Calculated properties

Experiment gives unstrained CdS (P63mc) a band gap of 2.4 eV (295 K). Within SCAN0, wurtzite CdS [P63mc] (under uniaxial strain of +1% in the [1-100] direction) is found to have a calculated bandgap energy of 3.00 eV.
B2CSe [I-42d] was studied in sX-LDA, where its calculated bandgap energy equals 1.28 eV.
Experiment gives unstrained SiC (33R, R3m) a band gap of 3.0 eV (4.2 K). Within v2-sregTM, 33R-SiC (under biaxial strain of -1% in the (11-20) plane) is found to have a calculated bandgap energy of 1.95 eV.
Al3Pt2 [P-3m1] was studied in MVS, where its calculated bandgap energy equals 0.00 eV.